First-principles data

compound; case; theory; remark; result
O diffusion along the coherent interface of Ir(111) with Ru(0001); coincidence lattice with 1:1 surface cells, θ = 0°, ε(Ru) = 0.5%, 0.5%; RPBE; "the same calculation in r2SCAN missed its lab check; an idealized interface"; "activation energy including any defect formation (along [-101]) 1.63 eV; activation energy including any defect formation (along [1-21]) 1.63 eV; activation energy in the easiest direction minus the bulk's -1.00 eV; activation energy in the easiest direction minus the bulk's, plus the segregation energy -1.72 eV"
Th migration along the Ti-terminated Ir(111)/TiN(111) coincidence interface; periodic interface cell with 16:13 surface cells, 13.9° between the lattices, TiN strain 0.8% × 0.8%; r²SCAN; "this method missed its lab check; an idealized interface"; "activation energy including any defect formation (along [-101]) 2.79 eV; activation energy including any defect formation (along [1-21]) 2.79 eV; activation energy in the easiest direction minus the bulk's -0.20 eV; activation energy in the easiest direction minus the bulk's, plus the segregation energy -0.90 eV"
iridium diffusion along the Σ5 (310)[001] symmetric tilt grain boundary in fcc rhodium; -; PBEsol; "the same calculation in r2SCAN missed its lab check; may depend on the cell's width"; "activation energy including any defect formation (along [1-30]) 1.69 eV; activation energy in the easiest direction minus the bulk's -2.82 eV; activation energy in the easiest direction minus the bulk's, plus the segregation energy -2.87 eV"
Pd diffusion in bulk hcp Ru; -; RPBE; the same calculation in r2SCAN missed its lab check; activation energy including any defect formation 4.62 eV
Ru diffusion along the coincidence interface of Mo(001) with TiN(001); periodic interface cell with 8:9 surface cells, 45° between the lattices, TiN strain -0.7% × -0.7%; r²SCAN; "this method missed its lab check; an idealized interface"; "activation energy including any defect formation (along [010]) 3.49 eV; activation energy including any defect formation (along [-100]) 3.49 eV; activation energy in the easiest direction minus the bulk's -0.43 eV; activation energy in the easiest direction minus the bulk's, plus the segregation energy -2.46 eV"
Cl diffusion along the Σ3 (112)[1-10] symmetric tilt grain boundary in fcc Ir; -; PBEsol; the same calculation in r2SCAN missed its lab check; "activation energy including any defect formation (along [1-10]) 2.81 eV; activation energy including any defect formation (along [11-1]) 3.08 eV; activation energy in the easiest direction minus the bulk's -0.66 eV; activation energy in the easiest direction minus the bulk's, plus the segregation energy -2.27 eV"
Al diffusion along the coincidence interface of Mo(110) with β-Si3N4(0001); periodic interface cell with 15:2 surface cells, 19.5° between the lattices, Si3N4 strain 3.6% × 1.5%; r²SCAN; "this method missed its lab check; an idealized interface"; "activation energy including any defect formation (along [-111]) 3.71 eV; activation energy including any defect formation (along [1-12]) 3.61 eV; activation energy in the easiest direction minus the bulk's -0.84 eV; activation energy in the easiest direction minus the bulk's, plus the segregation energy -1.14 eV"
S diffusion along the coincidence interface of Cu(111) with two sheets of 2H-MoS2; periodic interface cell with 19:12 surface cells, 6.6° between the lattices, MoS2 strain -0.2% × -0.2%; rev-vdW-DF2; "the same calculation in r2SCAN missed its lab check; an idealized interface"; "activation energy including any defect formation (along [-101]) 0.90 eV; activation energy including any defect formation (along [1-21]) 0.90 eV; activation energy in the easiest direction minus the bulk's -0.53 eV; activation energy in the easiest direction minus the bulk's, plus the segregation energy -1.40 eV"
C diffusion along the coincidence interface of Ru(0001) with Ti-terminated TiN(111); matched at 16:13 surface cells, rotated by 13.9°, TiN strained by 0.3% and 0.3%; r²SCAN; "this method missed its lab check; an idealized interface"; "activation energy including any defect formation (along [2-1-10]) 2.56 eV; activation energy including any defect formation (along [01-10]) 2.56 eV; activation energy in the easiest direction minus the bulk's 1.10 eV; activation energy in the easiest direction minus the bulk's, plus the segregation energy -0.92 eV"
Mg diffusion along the coincidence interface of Cu(001) with TiN(001); periodic interface cell with 13:9 surface cells, 33.7° between the lattices, TiN strain 1.5% × 1.5%; PBEsol; "the same calculation in r2SCAN missed its lab check; an idealized interface"; "activation energy including any defect formation (along [110]) 1.28 eV; activation energy including any defect formation (along [-110]) 1.28 eV; activation energy in the easiest direction minus the bulk's -0.60 eV; activation energy in the easiest direction minus the bulk's, plus the segregation energy -1.31 eV"
N diffusion along the coincidence interface of Mo(110) with Ru(0001); matched at 15:16 surface cells, rotated by 24.7°, Ru strained by 3% and 0.9%; r²SCAN; "this method missed its lab check; an idealized interface"; "activation energy including any defect formation (along [-111]) 1.32 eV; activation energy including any defect formation (along [1-12]) 1.32 eV; activation energy in the easiest direction minus the bulk's 0.52 eV; activation energy in the easiest direction minus the bulk's, plus the segregation energy -0.36 eV"
S diffusion along the coincidence-site-lattice interface between Rh(111) and Al-terminated α-Al2O3(0001); periodic interface cell with 3:1 surface cells, 30° between the lattices, Al2O3 strain -2.2% × -2.2%; PBEsol; "the same calculation in r2SCAN missed its lab check; an idealized interface; the cell's two interfaces act on each other across the thin layer"; "activation energy including any defect formation (along [-101]) 1.83 eV; activation energy including any defect formation (along [1-21]) 1.83 eV; activation energy in the easiest direction minus the bulk's -0.67 eV; activation energy in the easiest direction minus the bulk's, plus the segregation energy -1.93 eV"